P21/c HfO2 with 6.25% of the cations replaced by In and 6.25% by Nb, stress-free, one quasi-random Hf28In2Nb2O64 cell / r2SCAN+rVV10 / average Bader charge of In: 2.04 e / average Bader charge of Hf: 2.72 e / average Bader charge of Nb: 2.88 e / average Bader charge of O: -1.35 e
In in place of one Si atom 1.5 Å below the Si-terminated CoSi2(111) surface / r2SCAN+rVV10 on rescaled rev-vdW-DF2 geometries (remark: the same calculation in rev-vdW-DF2 missed its lab check on pure metals; the thin clean slab is slightly more stable with its upper planes slid; metastable, as the impurity lies lower away from the site) / formation energy of substitutional In at the Si site relative to InH3(g) − 3/2 H2(g) and Si(s): 0.27 eV / segregation energy E_seg with respect to the same type of site at a depth of 6.1 Å (negative if this site is favoured): 0.18 eV
reaction Mo((CH3)3CN)2(N(CH3)2)2(g) + 3/4 NH3(g) → Mo(s) + 5/2 CH3C(CH3)NH(g) + 2 HN(CH3)2(g) + 1/4 CH3CN(g) / ωB97M-V with measured sublimation enthalpies (remark: this method missed its lab check) / ΔH(298 K) of reaction: 0.20 eV
amorphous In-Zn mixed oxide with a molar In-to-Zn ratio of 1:5, Zn atom (with a share of the trapped electrons; neighbours O at 1.98, 2.00 and 2.13 Å; nearest metal Zn at 2.56 Å; 1.74 Å from the defect) at an O vacancy (charge 0; the missing O was bonded to 4 Zn; nearest metals Zn at 1.7 Å, Zn at 1.9 Å, Zn at 2.1 Å, Zn at 2.8 Å and Zn at 2.9 Å) / HSE06 on r2SCAN geometries (remark: such values missed their lab check; a learned potential made the glass; it may ionize in a larger cell) / ⁶⁷Zn quadrupole coupling constant (C_Q): 11.0 MHz / η_Q: 0.12
amorphous In-Ga-Zn-O (In:Ga:Zn = 2:3:1), O atom (bonded to 1 In, 2 Ga and 1 Zn; 2.69 Å from the defect) at an O vacancy holding one H (charge +1; as H on metal; the missing O was bonded to 1 In and 2 Ga; nearest metals Ga at 1.7 Å, In at 2.0 Å, Ga at 2.8 Å, Ga at 2.9 Å and Ga at 3.3 Å) / HSE06 on r2SCAN geometries (remark: such values missed their lab check; a learned potential made the glass) / nuclear quadrupole coupling constant C_Q of ¹⁷O: 3.29 MHz
the gas-phase dissociation AlMe2(iBu) → AlMe2 + iBu / PBE0-D3(BJ)//ωB97X-D3(BJ) (remark: not checked against measurements) / bond dissociation energy at 0 K: 3.19 eV
zinc-blende GaAs, Ga vacancy defect (VGa), net spin 2 μB at charge -1 and 1 μB at charge -2 / HSE06 (remark: from an extrapolated curve; such barriers missed their lab check, and real ones can be far lower) / electron capture barrier E_b (classical, CCD, initial charge state q = -1): 0.52 eV / Marcus barrier for electron capture in charge state -1: 0.79 eV / classical hole trapping barrier from configuration-coordinate potential energy curves, defect charge -2 before capture: 0.33 eV / E_b (Marcus), hole capture, q = -2: 0.19 eV
RhMg2 in I4/mmm, #139 / RPBE + Boltzmann transport (remark: the same calculation in r2SCAN missed its lab check) / a-axis phonon-limited resistivity at 295 K: 7.44 micro-ohm cm / phonon-limited electrical resistivity along c at 295 K: 5.38 micro-ohm cm / direction-averaged phonon-limited resistivity at 295 K: 6.60 micro-ohm cm
Pd2YSi2 in I4/mmm, #139 / RPBE + Boltzmann transport (remark: the same calculation in r2SCAN missed its lab check) / a-axis phonon-limited resistivity at 295 K: 22.7 micro-ohm cm / phonon-limited electrical resistivity along c at 295 K: 9.33 micro-ohm cm / direction-averaged phonon-limited resistivity at 295 K: 15.4 micro-ohm cm
180° polarization domain wall on (10-10) in wurtzite-structure LiI, the zigzag inversion boundary IDB*, at -3% biaxial strain across the polar axis / r2SCAN+rVV10 / avg. Li bond length, mid-domain: 2.723 Å / average lithium bond length at the domain wall: 2.720 Å / d_mean(Li) at the domain-wall-motion transition state: 2.699 Å
1T-HfTe2, r2SCAN structure / LAK + Boltzmann transport with a constant mean free path (remark: the same calculation in r2SCAN missed its lab check; without dispersion, so weakly bound layers or chains may lie too far apart; its Fermi surface is small, so slight doping could change this greatly; it has a gap, or nearly one, in some functional, so may be no metal; the lattice has imaginary phonons at 295 K in one or more functionals; the mean Hall coefficient's sign depends on the scattering that is assumed; so anisotropic that a polycrystal's value can lie far from the mean) / low-field Hall coefficient R_0 for H ∥ a at T = 295 K: -658 ×10⁻¹⁰ m³/C / 295 K low-field ordinary Hall coefficient (B along c, electrons negative, holes positive): 601 ×10⁻¹⁰ m³/C / direction-averaged ordinary low-field Hall coefficient R_H at 295 K (negative for electrons): -238 ×10⁻¹⁰ m³/C
sphalerite-structure ZnO:Mg (66.7 at.% of cations), stress-free, one quasi-random Mg32Zn16O48 cell / LDA (remark: not checked against measurements) / energy relative to the wurtzite phase: 42.2 meV per formula unit
α-cristobalite SiO2(101) with 4.9 single silanols per nm², etch step (*O)2(*S)SiF + HF(g) + H2O(g) → (*O)2SiF2 + *SH + H2O(g) (HF breaking the Si-S back bond, with H2O as the proton's relay; S in place of one of the site's O neighbours), 1.63 nm² cell / HSE06-D3(BJ)//r2SCAN+rVV10 with a ωB97M-V cluster correction (remark: not checked against measurements) / co-adsorption energy of the two reactant molecules (negative if bound): -1.25 eV / ΣE(isolated products) − ΣE(isolated reactants): -0.08 eV / final-state energy relative to the separated reactants (products still adsorbed): -0.48 eV / desorption energy E_des of the volatile product: 0.40 eV
amorphous InGaZnO4 quenched at 3 K/ps, O atom (bonded to 1 In, 1 Ga and 1 Zn; 3.63 Å from the defect) at interstitial H (charge -1; as H on metal; nearest metals Ga at 1.7 Å, Zn at 1.8 Å, Ga at 2.5 Å, In at 2.9 Å and In at 3.2 Å) / LAK on r2SCAN geometries (remark: such values missed their lab check; a learned potential made the glass; usually not the lowest form at this charge) / nuclear quadrupole coupling constant C_Q of ¹⁷O: -4.62 MHz
oxygen atom adsorbed on the Al termination of Al3Ta(110), 1.4 O atoms/nm², most stable site / rev-vdW-DF2 / vertical position of O above the clean surface's outermost atoms: 0.64 Å / shortest O–Al distance: 1.79 Å / partial charge on O from Bader analysis: -1.58 e
zinc-blende Ge0.5Si0.5 in F-43m, #216, substitutional Sc on the Ge site (ScGe) / HSE06 / minimum Sc–Si interatomic distance in charge state 0: 2.57 Å / Sc off-site displacement, q = 0: 0.62 Å / minimum Sc–Si interatomic distance in charge state -1: 2.67 Å / Sc off-site displacement, q = -1: 1.01 Å
substitutional Ge on the Se site in freestanding 2H-MoSe2 monolayer / r2SCAN+rVV10 (remark: not checked against measurements) / formation energy when neutral (from diamond-structure Ge and solid Se): 3.00 eV
N dangling bond (backed by two Si) near the interface of Si3N4 on the polar faces of GaN, 2.4 Å into the amorphous Si3N4 from interface 2, the N face, (000-1), of GaN against Si3N4, total charge 0, reaction: N-H + H′2 → N-H′ + HH′ / RPBE + transition-state theory with a kT/h prefactor (remark: one path at one site in one model; an end point may not be fully relaxed; more than one step, with one saddle converged; not checked against measurements) / decadic logarithm of the ZPVE-corrected rate constant of the reverse reaction in s⁻¹ at 125 °C: -0.7 / decadic logarithm of the ZPVE-corrected rate constant of the reverse reaction in s⁻¹ at 400 °C: 5.1
the gas-phase dissociative ionization e⁻ + MoF5(SMe) → MoF5⁺ + SMe + 2 e⁻ / B2GP-PLYP-D3(BJ)//ωB97X-D3(BJ) (remark: not checked against measurements) / thermochemical threshold at 0 K: 11.59 eV
one Al atom on free-standing monolayer 1H-MoSe2 with two Se vacancies, one in each face and as close as they can be / r2SCAN+rVV10 (remark: not checked against measurements) / permeation barrier across the sheet, referenced to the landing site: 1.43 eV / penetration barrier through the sheet from the most stable site: 1.54 eV
the gas-phase abstraction Cu(iPr-amd) + H → Cu(CH3CH(CH3)NC(CH3)NC(CH3)CH3) + H2, iPr-amd: N,N'-diisopropylacetamidinate / ωB97X-D3(BJ) / reaction entropy ΔS_r (298 K, 1 bar): 12.7 J/(mol K) / zero-point vibrational energy contribution to the heat of reaction: -7.2 kJ mol⁻¹
bare Mo(110) vs. amorphous Si3N4, NH2 and NH densities 4.3 and 4.3 nm⁻², initial uptake of tetrakis(dimethylamido)molybdenum after the inhibitor bis(dimethylamino)dimethylsilane (100 Pa; a layer with a one-molecule gap in each cell wherever it stays), precursor at 10 Pa / transition-state theory on optB88-vdW//r2SCAN+rVV10 (no better than guessing on published processes) (remark: r2SCAN+rVV10 missed its lab check on sticking probabilities; first steps on ideal surfaces, not a film's selectivity; one patch of a glass that a learned potential made; the reference surface relaxed to a lower form; the slab has a lower form; this approach missed its lab check on selectivity; uptake on Mo(110) is rough) / log10 of the uptake rate ratio of Mo(110) to Si3N4 at 150 °C: 3.6
monoclinic HfO2 in P21/c, #14, substitutional Si on the Hf site (SiHf), charge +1, spin 1/2, about C1 symmetry, nucleus: Hf with 7 O at 2.02 to 2.39 Å, 2.07 Å from the atom with the most spin / PBEsol on HSE06 geometries / integrated spin magnetization in the atom's Voronoi volume: -0.009 electrons
scandium–antimony neutral-atom pair in isolation, lowest electronic state found, relative to the separate atoms / scalar-relativistic CCSD(T) (remark: not checked against measurements) / E_int at R = 2 Å: 1.543 eV / E_int at R = 2.2 Å: -0.754 eV / E_int at R = 2.4 Å: -1.553 eV
sodium–bromine neutral-atom pair in isolation, lowest electronic state found, head-on collision, by centre-of-mass energy / scalar-relativistic CCSD(T) (remark: not checked against measurements) / r_min(E = 1000 eV): 0.460 Å / r_min(E = 3000 eV): 0.3026 Å
β-Si3N4(0001) with 6.0 NH2/nm² and 6.0 NH/nm², band of the wag of CH2 bonded to C and N (mixed with the umbrella of CH3 bonded to C; 2 modes per cell) at the reacting site after the step N-H* + Hf(NEtMe)4 → N-Hf(NEtMe)3* + HNEtMe, 1.5 nm² cell / r2SCAN+rVV10 (remark: the product may have lower forms) / band composition (share of the assigned motion): 48 %
Sn(NMe2)4 adsorbed on Si(111), with one H on each top Si atom, coverage 0.87 per nm², intact / r2SCAN+rVV10 / surface preparation energy (distortion to the adsorption geometry): 0.01 eV / distortion energy of the adsorbate, E_dist,ads: 0.00 eV / E_int between the deformed adsorbate and surface: -0.48 eV / nonlocal correlation contribution to the adsorption energy (dispersion): -0.43 eV
Hf0.5Zr0.5O2:Mg (Pca2₁, 6.25% cation-site substitution, 3.12% of O sites vacant for charge balance), (111) film at 0% biaxial strain, one quasi-random Hf15Zr15Mg2O62 cell, single domain, axis 1 the long one and 3 along the polarization as counted from fluorite / LDA (remark: not checked against measurements) / stress-form piezoelectric constant (e33): -0.99 C/m² / stress-form piezoelectric constant (e31): -0.19 C/m² / stress-form piezoelectric constant (e32): -1.06 C/m² / stress-form piezoelectric constant (e15): 0.09 C/m² / stress-form piezoelectric constant (e24): 0.81 C/m²
reaction in which H2O2 in water oxidizes the germanium–silicon bond of the SiGe model cluster GeH(SiH3)(OH)-SiH3, 3 further explicit waters, etchant at 1 mol/L, multistep oxidation / ωB97M-V/C-PCM//B3LYP-D4 (remark: this method missed its lab check) / reactant-complex free energy at 25 °C, referenced to the free reactants: 17.8 kJ mol⁻¹ / ΔG‡(TS1) relative to separated reactants (Si–O formation + 2 H transfers, 25 °C): 83.4 kJ mol⁻¹ / Gibbs free energy change from the isolated reactants to the first intermediate, in which the bond remains intact, at 25 °C: 53.8 kJ mol⁻¹ / ΔG(isolated reactants → transition state 2) for cleavage of the Ge–Si bond at 25 °C: 84.7 kJ mol⁻¹ / ΔG of IM2 relative to isolated reactants at 25 °C (bond broken, vacated site empty): 44.6 kJ mol⁻¹ / Gibbs energy of the third transition state relative to the separated reactants (Ge-O forms and O-O breaks, 25 °C): 77.0 kJ/mol
amorphous In-Ga-Zn oxide (In:Ga:Zn = 5:1:6), O atom (bonded to 2 In and 2 Zn; 3.01 Å from the defect) at an O vacancy holding one H (charge -1; as H on metal; the missing O was bonded to 1 In and 3 Zn; nearest metals Zn at 1.6 Å, Zn at 1.8 Å, In at 2.0 Å, Zn at 2.2 Å and Zn at 3.1 Å) / HSE06 on r2SCAN geometries (remark: such values missed their lab check; a learned potential made the glass; it may ionize in a larger cell; metals trap two of the electrons, and in HSE06 such forms are almost never as stable as charge +1) / nuclear quadrupole coupling constant C_Q of ¹⁷O: 2.28 MHz
a-Ta2O5 (4.7 OH/nm²), reaction [C2H3O2]* + Ru(tmm)(CO)3 → [C2H3O2]Ru(tmm)(CO)2* + CO (Ru(tmm)(CO)3 = tricarbonyl(trimethylenemethane)ruthenium) at a full inhibitor layer of acetic acid (bound by AcOH + OH* → C2H3O2* + H2O; 3.9 per nm²), less one molecule per cell,, 1.27 nm² cell / HSE06-D3(BJ)//r2SCAN+rVV10 (remark: not checked against measurements; from a constrained structure, not a true saddle; one patch of a glass that a learned potential made; the slab has a lower form) / transition-state energy relative to the separated reactants: 0.62 eV / activation barrier from the adsorbed state: 1.87 eV
two-dimensional α-type In2Se3 monolayer, in a form with sixfold metals and the middle anion moved along a lattice vector, on the polar form's lattice / r2SCAN (remark: not checked against measurements) / E − E_polar: 55.99 meV per 5-atom cell